DFT results

[Mn(NO$_{3}$)(H$_{2}$O)$_{5}$]⁺ in aqueous solution, octahedral, sextet, ligand bound by 1 O; ligand, in any protonation state: nitrate
functional: B3LYP-D4/C-PCM with 12 explicit outer waters
mean manganese–ligand oxygen bond length: 2.296 Å
mean Mn–O(H2O) bond length: 2.222 Å
number of H-bonds donated to outer-shell waters: 9
number of H-bonds accepted from outer-shell waters: 6

reaction Co(iPr-amd)2* → Co(iPr-amd)* + iPr-amd* on Co(0001), iPr-amd: N,N'-diisopropylacetamidinate
functional: RPBE//rev-vdW-DF2
remark: may be bound too weakly, as this method favours another spin; DFT didn't follow the whole path
TS energy vs. gas-phase reactant: 2.32 eV

amorphous SiO2 with 4.1 Si-CH3 per nm², reaction MoOCl4 → MoOCl4* (with its Mo=O added across a bond of the surface's Si, which opens), 1.45 nm² cell, gas at 10 Pa
functional: transition-state theory on ωB97M-V//r²SCAN+rVV10
remark: r2SCAN+rVV10 missed its lab check on sticking probabilities; an unconfirmed saddle; may include the release of crowding strain; one patch of a glass that a learned potential made; the product can fall back, so it assumes a further step that takes 1 s; the slab may have a lower form; with estimated vibrations
log10 of the net turnover frequency in s⁻¹ at 150 °C, neglecting competing reactions: -19.5
log10 of the net turnover frequency in s⁻¹ at 250 °C, neglecting competing reactions: -18.3
log10 of the net turnover frequency in s⁻¹ at 350 °C, neglecting competing reactions: -17.5
log10 of the net turnover frequency in s⁻¹ at 450 °C, neglecting competing reactions: -16.9

gaseous Al(O2CH), name: (formato)aluminium
functional: binary-encounter-Bethe (BEB) theory on Hartree-Fock orbitals with an ωB97M-V threshold
remark: not checked against measurements
70 eV total electron ionisation (EI) cross-section: 7.30 Å²
100 eV total electron ionisation (EI) cross-section: 7.15 Å²
200 eV total electron ionisation (EI) cross-section: 5.79 Å²
500 eV total electron ionisation (EI) cross-section: 3.48 Å²
1000 eV total electron ionisation (EI) cross-section: 2.13 Å²

bare Ru(0001) slab, reaction Si(nBu)(OH)3 → Si(nBu)(OH)2* + OH* (Si(nBu)(OH)3 = butyltrihydroxysilane), 1.01 nm² slab cell, gas phase at 10 Pa
functional: transition-state theory on rev-vdW-DF2//r²SCAN+rVV10
remark: this method missed its lab check on sticking probabilities
log k (base 10, k in s⁻¹) for the surface reaction from the adsorbed state at 250 °C: 9.2

am-InGaZnO$_{4}$, Ga atom (bonded to 4 O; 2.38 Å from the defect) at interstitial H (charge +1; as a hydroxyl; nearest metals Ga at 2.4 Å, Ga at 2.5 Å, In at 2.5 Å, In at 2.6 Å and Zn at 3.3 Å)
functional: r2SCAN
remark: not checked against measurements; a learned potential made the glass; without the cell's charged background, about 0.2 eV higher per unit of positive charge; with the core hole its sign may differ
ΔE$_{B}$(Ga 1s, initial state) with respect to the pristine-film Ga average: 0.45 eV
Ga 1s binding energy shift in the initial-state approximation, relative to the same atom without the defect: 0.37 eV

the gas-phase reaction GaH2(NEtMe) → GaH + HNEtMe
functional: PBE0-D3(BJ)
remark: not checked against measurements
H$_{TS}$ − H$_{reactants}$ at 298 K, single step: 237.3 kJ/mol
ΔS^‡ for one step at 298 K, 1 bar: 0 J/(mol K)

the aqueous oxidation of the Si-Si bond of SiH2(OH)-Si(SiH3)2GeH3 (a cluster model of SiGe) by HO2⁻, 3 further explicit waters, etchant at 1 mol/L, multistep oxidation
functional: ωB97M-V/SMD//B3LYP-D4
remark: this method missed its lab check
Gibbs free energy of the reactant complex relative to the separated reactants at 25 °C: -7.5 kJ/mol
Gibbs free energy of the first transition state (Si-O bond formation) relative to the separated reactants at 25 °C: 16.7 kJ/mol
free energy ΔG of the reaction intermediate referenced to infinitely separated reactants (adduct, 25 °C): -2.9 kJ/mol
Gibbs free energy of TS2 (Si–O formation, Si–Si and O–O cleavage, H transfer) relative to the separated reactants at 25 °C: 7.4 kJ/mol
product-complex free energy at 25 °C, referenced to the free reactants: -513.1 kJ/mol

IrO$_{2}$⁺ + I + 2e⁻ channel in electron ionization of gaseous IrO$_{2}$I
functional: PBE0-D3(BJ)//ωB97X-D3(BJ)
remark: not checked against measurements; includes a large, rough spin-orbit shift
0 K thermochemical threshold energy: 13.20 eV

free pair of neutral lutetium and gold atoms, lowest state found, referenced to the free atoms
functional: scalar-relativistic LDA
remark: not checked against measurements
interatomic potential energy U(r) at r = 1.6 Å: 15.01 eV
interatomic potential energy U(r) at r = 1.8 Å: 3.297 eV
interatomic potential energy U(r) at r = 2 Å: -1.701 eV
interatomic potential energy U(r) at r = 2.2 Å: -3.745 eV

the gas-phase dissociation HfH(vinyl)3 → Hf(vinyl)3 + H
functional: r²SCAN-D4//ωB97X-D3(BJ)
remark: not checked against measurements
BDE(0 K): 3.22 eV

silicon (100) surface in the 2×1 reconstruction with one fluorine atom at each end of every dimer, etch step (*Si)2(*SiF)SiF + HF(g) → (*Si)2SiF2 + *SiHF (HF breaking the Si-Si dimer bond; doped with As; As in place of a subsurface Si, two bonds from the site), cell area 1.18 nm²
functional: r²SCAN+rVV10
remark: a state is metallic, and so sensitive to the k-mesh
ZPE correction to E$_{a}$ (adsorbed state → TS): -0.07 eV
change in zero-point energy from the separated reactants to the transition state: -0.02 eV
ZPE correction to the reactant adsorption energy: 0.05 eV

a-In–Ga–Zn–O with cation ratio In:Ga:Zn = 3:1:1, O atom (bonded to 3 In and 1 Zn at 1.96 to 2.32 Å), melt-quench model no. 3, without defects
functional: r²SCAN with semicore states
remark: such values missed their lab check; a learned potential made the glass
C_Q (e²qQ/h) of ¹⁷O: -2.09 MHz

Cu1 Pt7 (Fm$\bar{3}$m), relaxed using the r2SCAN functional
functional: PBEsol
ballistic conductance per unit area across the (001) plane: 1.53 ×10¹⁵ S/m²
ballistic conductance per unit area across the (110) plane: 1.52 ×10¹⁵ S/m²
ballistic conductance per unit area across the (111) plane: 1.43 ×10¹⁵ S/m²

beta-gallium oxide, N incorporated on the O sublattice (NO), charge 0, spin 1/2, on the O site with 3 Ga at a mean 1.87 Å, about Cs symmetry, nucleus: Ga with 5 O at 1.95 to 2.11 Å and 1 N at 1.96 Å, 1.96 Å from the atom with the most spin
functional: HSE06
remark: the isotropic part lacks core polarization
smallest-magnitude principal value of the ⁶⁹Ga hyperfine tensor: -107 MHz
⁶⁹Ga principal hyperfine coupling constant (second largest in magnitude): -112 MHz
⁶⁹Ga A-tensor eigenvalue of largest magnitude: -114 MHz

amorphous indium gallium oxide with an atomic In:Ga ratio of 1:5, O atom (neighbours Ga at 1.79 Å (which has 4 O), Ga at 1.82 Å (4 O); 3.7 Å from the defect) at an O vacancy (charge +2; the missing O was bonded to 4 Ga; nearest metals Ga at 2.2 Å, Ga at 2.2 Å, Ga at 2.5 Å, Ga at 2.7 Å and Ga at 3.5 Å)
functional: LAK ΔSCF on r²SCAN geometries
remark: not checked against measurements; a learned potential made the glass; without the cell's charged background, about 0.2 eV higher per unit of positive charge
ΔBE(O 1s) relative to the O mean in the defect-free film: -0.86 eV